DFT results

## near-interface oxygen vacancy in a-Al₂O₃/a-InGaZn₄O₇, 2.2 Å from interface 1 in a-InGaZn₄O₇, coordinated by 4 Zn
HSE06 results
remark: one site in one model; a metastable level; the glass itself may hold the carrier; this method missed its lab check; includes rebonding
unrelaxed trap level (+1 → 0, initial-state geometry) above the valence band top of amorphous InGaZn₄O₇: 2.70 eV
energy gained by relaxing the defect in charge state 0 from the geometry of charge state +1: 1.06 eV
unrelaxed trap level (0 → +1, initial-state geometry) above the valence band top of amorphous InGaZn₄O₇: 0.34 eV
energy gained by relaxing the defect in charge state +1 from the geometry of charge state 0: 1.30 eV
offset ΔQ of the potential energy minima in the configuration coordinate diagram, +1/0: 6.3 amu^½ Å

## SiF₂* on Ir(111)
RPBE//rev-vdW-DF2 results
remark: the same calculation in rev-vdW-DF2 missed its lab check
adsorption energy ΔE_ads (exothermic negative): -2.64 eV
energy of formation from HF(g), SiH₄(g) and H₂(g): -3.52 eV

## LuNiAl₂ (space group Cmcm), r2SCAN-optimized geometry with lattice parameters a < c < b
PBEsol results
a-axis ρ₀λ figure of merit in the constant-mean-free-path approximation: 11.6 ×10⁻¹⁶ Ω m²
ρλ along the b axis at constant λ: 18.3 ×10⁻¹⁶ Ω m²
(ρ₀λ)_c, constant mean free path: 24.9 ×10⁻¹⁶ Ω m²
ρ×λ figure of merit (constant mean free path, from the isotropic average of the conductivity tensor): 16.6 ×10⁻¹⁶ Ω m²

## bis(N,N'-diisopropylacetamidinato)manganese adsorbed on bare Cu(111), coverage 0.67 × 10¹⁴ cm⁻², molecular state
rev-vdW-DF2 results
remark: partly dissociated, with a bond stretched by over 18%
shortest Mn(adsorbate)-Cu(surface) bond length: 2.60 Å

## amorphous Si3N4 with 4.3 NH2 and 4.3 NH per nm², C atom (bonded to H, N and C; one of 2 alike) of intact adsorbed pyridine, coverage 0.86 per nm²
r2SCAN ΔSCF on r2SCAN+rVV10 geometries results
remark: its lab check passed, but had no case like this; one small patch, and a learned potential made the glass; the surface is metastable, as it has a lower form; less sure, as electrons probably drifted into a level that the hole pulls down
binding energy E_b of the carbon 1s level with respect to the vacuum level of the surface without adsorbates (calibrated to one measured line): 290.19 eV

## RuAl (space group Pm3̄m), freestanding 0.63 nm (110) film, slab of 3 atomic layers, ordered N adlayer (7.9 atoms/nm²) on the top surface, 300 K, transport along [001], projected onto atomic spheres
r2SCAN results
ballistic conductance fraction on the N adatoms: 10.2 %
fraction of the ballistic conductance carried by layer 1 from the top (Al/Ru): 25.2 %
fraction of the ballistic conductance carried by layer 2 from the top (Al/Ru): 26.5 %
fraction of the ballistic conductance carried by layer 3 from the top (Al/Ru): 38.1 %

## N adatom on a freestanding 1T-phase SnS₂ monolayer
HSE06 results
remark: the same atoms are lower as another defect; not checked against measurements
binding energy of the free neutral atom to the sheet (positive if bound): 1.93 eV

## amorphous HfO₂ with 6.7×10¹⁴ OH/cm², reaction Hf(NMe2)4 → HfC8H24N4(H)* (in which the surface's O-H bond parts, with what it took from the surface in brackets; Hf(NMe2)4 = tetrakis(dimethylamido)hafnium) at a full inhibitor layer of benzenethiol (bound by PhSH + OH* → C6H5S* + H2O; 4.2 per nm²), 1.19 nm² periodic slab model
optB88-vdW//r2SCAN+rVV10 results
remark: not checked against measurements; a product has no bond to the surface, and might desorb; one patch of a glass that a learned potential made; other bonds change too
energy change of reaction from isolated reactants to adsorbed products: -0.42 eV

## a-ZrO₂-coated a-Al₂O₃, O atom (bonded to 2 Zr at 1.97 to 2.00 Å with an angle of 144°; 6.2 Å from the defect's centre; 5.1 Å into the amorphous ZrO2 from the interface) at an O vacancy (charge 0; 1.7 Å into the amorphous ZrO2 from the interface) in a stack
r2SCAN ΔSCF on HSE06 geometries results
remark: atoms' shifts narrowly missed their lab check; one small model of the interface
O 1s core-level shift with respect to the mean binding energy in the interior of a-ZrO₂ without the defect: -0.31 eV

## the aqueous cleavage of the Si-Br bond of SiH2(SiH3)-Br (a cluster model of silicon after a halogen's etch) by F⁻, 3 further explicit waters, etchant at 1 mol/L, associative path
DLPNO-CCSD(T)/CBS//B3LYP-D4 plus ωB97M-V/SMD solvation results
remark: this method missed its lab check
ΔG of the reactant complex vs. separated reactants (25 °C): 34.4 kJ/mol
Gibbs energy of the addition intermediate at 25 °C measured from the isolated reactants: -30.1 kJ/mol
ΔG of the product complex vs. separated reactants (25 °C): -47.5 kJ/mol

## gas-phase reaction HfCp2(OtBu)2 → HfCp2(OH)(OtBu) + Me2C=CH2
PBE0-D3(BJ) results
magnitude of the imaginary frequency at the transition state: 1707 cm^-1
interatomic distance between carbon and hydrogen in the transition state, for the bond that breaks: 1.298 Å
interatomic distance between oxygen and carbon in the transition state, for the bond that breaks: 2.046 Å
forming O-H bond length in the transition state: 1.341 Å

## cubic Y2O3 (space group Ia-3), F on O's site next to N on O's site, in its lowest form at each charge
DD-r2SCAN results
remark: the pair may not be bound; not checked against measurements
transition level (3+/+) above E_v: 2.05 eV
pressure coefficient of ε(+3/+1) − E_V: -11 meV/GPa
pressure coefficient of E_C − ε(+3/+1): 40 meV/GPa